Computed values

| Compound | Symmetry | Case | Theory | Remark | Result | experimental value |
|---|---|---|---|---|---|---|
| GeSiS3 | P21/c | - | r2SCAN+rVV10 | - | average phonon frequency of the Ge atoms 123 cm^-1; average phonon frequency of the Si atoms 390 cm^-1; average phonon frequency of the S atoms 252 cm^-1 | - |
| monoclinic Sr2GeO4 | P2_1/c | hole transport | r2SCAN with spin–orbit coupling | The holes are so heavy that they may hop rather than move in bands, which the calculation assumes | Seebeck coefficient S at T = 600 K and doping concentration 1e+18 cm⁻³ 807 μV/K; Seebeck coefficient S at T = 600 K and doping concentration 1e+19 cm⁻³ 609 μV/K; Seebeck coefficient S at T = 600 K and doping concentration 1e+20 cm⁻³ 410 μV/K; Seebeck coefficient S at T = 600 K and doping concentration 1e+21 cm⁻³ 208 μV/K | - |
| Sn2SeS | Pmn21 | - | HSE06 | - | electronic contribution to the dielectric constant 13.2; refractive index 3.64; refractive index anisotropy (Δn) 0.253; below-bandgap Fresnel reflectance 0.323; electronic part of the polarisability (αel) 19.9 Å³ per formula unit | - |
| Cs2Se3 | Cmc21 | - | r2SCAN+rVV10 | without LO-TO splitting | highest phonon wavenumber at q = 0 (without LO–TO splitting) 252 cm^-1 | - |
| tetragonal BaZnBi2 | I4/mmm | - | r2SCAN with spin–orbit coupling | The undoped crystal's own electrons and holes change the coefficient by 10 μV/K or more up to 10²⁰ per cm³ at 300 K, up to 10²¹ at 600 K and up to 10²¹ at 900 K, and the second set's often at heavier doping and lower temperature too. Those values, of which some even have their sign reversed, hang on the overlap, and on giving electrons and holes the same relaxation time. r2SCAN can close a real gap. HSE06 gives these bands no gap | intrinsic conductivity per unit relaxation time (σ/τ) at T = 300 K 64 ×10¹⁸ per Ω m s; intrinsic conductivity per unit relaxation time (σ/τ) at T = 600 K 90 ×10¹⁸ per Ω m s; intrinsic conductivity per unit relaxation time (σ/τ) at T = 900 K 120 ×10¹⁸ per Ω m s | - |
| orthorhombic Cs7Au5O2 | Immm | - | r2SCAN | - | O rms displacement from equilibrium along a, ⟨u_a²⟩^(1/2), at 298 K 0.151 Å; RMS atomic displacement (O, b axis, 298 K) 0.119 Å; O c-axis RMS displacement at 298 K 0.170 Å | - |
| BeP2 | C2/c | holes | HSE06 with spin–orbit coupling | - | peak thermoelectric power factor per relaxation time at 300 K 10 ×10¹⁰ W/(m K² s); peak thermoelectric power factor per relaxation time at 600 K 34 ×10¹⁰ W/(m K² s); peak thermoelectric power factor per relaxation time at 900 K 60 ×10¹⁰ W/(m K² s) | - |
| monoclinic VSF3 | P2_1/c | - | r2SCAN+U | - | average phonon frequency of the V atoms 289 cm^-1; average phonon frequency of the S atoms 255 cm^-1; average phonon frequency of the F atoms 288 cm^-1 | - |
| RbLi(BH4)2 | Cmc21 | electrons | HSE06 with spin–orbit coupling | - | peak thermoelectric power factor per relaxation time at 300 K 3.8 ×10¹⁰ W/(m K² s); peak thermoelectric power factor per relaxation time at 600 K 10 ×10¹⁰ W/(m K² s); peak thermoelectric power factor per relaxation time at 900 K 19 ×10¹⁰ W/(m K² s) | - |
| monoclinic NdAlGe2O7 | P2_1/c | at a temperature of 600 K | r2SCAN | - | median free path of the heat carriers 29 nm; median vg (heat carriers) 3.3 km s⁻¹; median lifetime of heat-carrying phonons 6.4 ps | - |
| monoclinic GaSi3C3N | Pm | - | r2SCAN | - | maximum longitudinal piezoelectric stress coefficient 0.47 C/m²; maximum d33 over all directions 1.0 pC/N; largest piezoelectric shear constant d 1.6 pC/N; magnitude of the hydrostatic piezoelectric strain constant 0.4 pC/N; maximum g33 over all directions 10.0 mV m/N; highest electromechanical coupling constant K² (thickness mode) 0.4 % | - |
| Y2Cu2O5 | Pnma | at 300 K | r2SCAN | - | median free path of the heat carriers 83 nm; median vg (heat carriers) 2.9 km s⁻¹; median lifetime of heat-carrying phonons 27 ps | - |
| orthorhombic Sr4MnTaO8 | Cmmm | - | r2SCAN+U and HSE06 | has imaginary modes | electronic contribution to the dielectric constant 3.91; refractive index 1.98; refractive index anisotropy (Δn) 0.054; below-bandgap Fresnel reflectance 0.108; electronic part of the polarisability (αel) 23.4 Å³ per formula unit; maximum polar LO phonon wavenumber 736 cm^-1 | - |
| NaHF2 | R-3m | - | r2SCAN | without LO-TO splitting | highest phonon wavenumber at q = 0 (without LO–TO splitting) 1425 cm^-1 | highest zone-centre phonon = 1500 cm⁻¹ (A2u, HF2 asymmetric stretch, broad band, vibrational and neutron spectroscopy) |
| Sr6CaSn(BO3)6 | R-3 | - | r2SCAN | - | Sr c-axis RMS displacement at 298 K 0.086 Å; rms thermal displacement of Sr atoms normal to the c axis at 298 K 0.091 Å; Ca c-axis RMS displacement at 298 K 0.078 Å; rms thermal displacement of Ca atoms normal to the c axis at 298 K 0.084 Å; Sn c-axis RMS displacement at 298 K 0.062 Å; rms thermal displacement of Sn atoms normal to the c axis at 298 K 0.067 Å | - |
| trigonal Ca2SnSe3 | P-3m1 | at a temperature of 300 K | r2SCAN+rVV10 | - | median free path of the heat carriers 8.5 nm; median vg (heat carriers) 2.0 km s⁻¹; median lifetime of heat-carrying phonons 4.5 ps | - |